DFT results

Q: What does PBE+D3(BJ) give for TaMoS₃Se (P3m1)?
A: The formation energy is -0.97 eV per atom.

Task: estimate the MACE-MPA-0 (machine-learned potential) result for Y₂ScGaN₄ (R3̄m).
Answer: formation energy -1.30 eV per atom

Q: What does PBEsol+D3(BJ) give for ZnAuAlO₄ (R3m) (remark: doubtful: it includes the strain energy of another functional's geometry)?
A: The formation energy is -1.36 eV per atom.

Q: What does GGA-PBE give for D022 TiAl₃?
A: The formation energy is -0.40 eV per atom.
Measurements on it find a formation enthalpy of -146.4 kJ/mol (DO22, 298 K).

Task: estimate the SevenNet-0 (machine-learned potential) result for LiNbS₂ (P3̄m1).
Answer: formation energy -1.04 eV per atom

Task: estimate the PET-OMat-S (machine-learned potential) result for Ni3Ru (R-3m).
Answer: formation energy 0.11 eV per atom

Task: estimate the LDA result for 1T-NbTe₂ (P3̄m1) (remark: doubtful: it includes the strain energy of another functional's geometry).
Answer: formation energy -0.42 eV per atom

Task: estimate the PET-MAD-S 1.6 (machine-learned potential) result for CaZnBiF (P4/nmm).
Answer: formation energy -1.77 eV per atom

Q: What does r²SCAN+D3(BJ) give for Ge₇C (Amm2)?
A: The formation energy is 0.33 eV per atom.

Q: What does revTPSS give for CuZnO₂ (P4̄m2) (remark: doubtful: it includes the strain energy of another functional's geometry)?
A: The formation energy is -0.77 eV per atom.

Q: What does SevenNet-0 (machine-learned potential) give for MnVSb₂ (P3̄m1)?
A: The formation energy is -0.01 eV per atom.

Task: estimate the LDA result for Pb4Cd4S7Se (Cm) (remark: doubtful: it includes the strain energy of another functional's geometry).
Answer: formation energy -0.48 eV per atom

Q: What does r²SCAN give for TaSn2ReS8 (P2/m) (remark: doubtful: it includes the strain energy of another functional's geometry)?
A: The formation energy is -0.57 eV per atom.

Q: What does GGA-PBE give for Tb3Ni6Al2 (Im-3m)?
A: The formation energy is -0.55 eV per atom.

Task: estimate the SevenNet-l3i5 (machine-learned potential) result for a sheet of VFeCl₆.
Answer: formation energy -1.03 eV per atom

Q: What does GGA-PBE give for La₂FeAl₃ (R3̄m)?
A: The formation energy is -0.33 eV per atom.

Task: estimate the GGA-PBE result for Ni₁₂CdAl₃ (P4/mmm).
Answer: formation energy -0.29 eV per atom

Q: What does GGA-PBEsol give for Li₂VS₂ (P4̄m2) (remark: doubtful: it includes the strain energy of another functional's geometry)?
A: The formation energy is -0.93 eV per atom.

Task: estimate the GGA-PBEsol result for In₄ScYAs₅N (P3m1).
Answer: formation energy -0.29 eV per atom

Q: What does PET-MAD-S 1.6 (machine-learned potential) give for Cs₂AgAsBr₆ (P4/mmm)?
A: The formation energy is -1.24 eV per atom.

Task: estimate the PBE+U result for Ag2MnF5 (C2/c).
Answer: formation energy -2.04 eV per atom

Q: What does GGA-PBEsol give for Ba₂MnCrO₆ (P4/mmm) (remark: not the ground state)?
A: The formation energy is -2.33 eV per atom.

Task: estimate the SevenNet-l3i5 (machine-learned potential) result for CaSn₂O₅ (Cmcm).
Answer: formation energy -1.97 eV per atom

Q: What does GGA-PBE give for La₂Sc₂FeRh (Pnma)?
A: The formation energy is -0.24 eV per atom.